MgAl₂O₄ in Cm was studied in r2SCAN, where its splitting of the top two valence bands equals 0.01 eV. MgZnGeO4 in Imma was studied in r2SCAN, where its splitting of the top two valence bands equals 0.00 eV. Within r2SCAN, Sr₂BiTaO₆ in C2/m is found to have a splitting of the top two valence bands of 1.56 eV. PrSi2P6 in Cmc21 was studied in r2SCAN, where its splitting of the top two valence bands equals 0.16 eV. Within r²SCAN+rVV10, K₃Tl₃PbBr₈ in R3̄m is found to have a splitting of the top two valence bands of 0.06 eV. Within r²SCAN+rVV10, Tl₂AgCuI₄ in I4̄2m is found to have a splitting of the top two valence bands of 0.08 eV. Within r2SCAN, ScPO₄ in P6₄22 is found to have a splitting of the top two valence bands of 0.00 eV. Within r2SCAN, Ca₃Th₂ZrP₆ in C2/m is found to have a splitting of the top two valence bands of 0.00 eV. Ca5Ge2N6 in C2/c was studied in r2SCAN, where its splitting of the top two valence bands equals 0.03 eV. Within r2SCAN, SrP2O6 in P21/c is found to have a splitting of the top two valence bands of 0.00 eV. AsHSe₂ in P1̄ was studied in r²SCAN+rVV10, where its splitting of the top two valence bands equals 0.18 eV. C₂₆H₁₆N₆ in P1̄ was studied in r²SCAN+rVV10, where its splitting of the top two valence bands equals 0.15 eV. Within r2SCAN, HfNiSn half-Heusler is found to have a splitting of the top two valence bands of 0.00 eV. Within r²SCAN+rVV10, C₆H₉NO₆ in Cc is found to have a splitting of the top two valence bands of 0.00 eV. NdPmAl2O6 in Imm2 was studied in r2SCAN, where its splitting of the top two valence bands equals 0.01 eV. TaFeOsAl in F4̄3m was studied in r2SCAN, where its splitting of the top two valence bands equals 0.00 eV.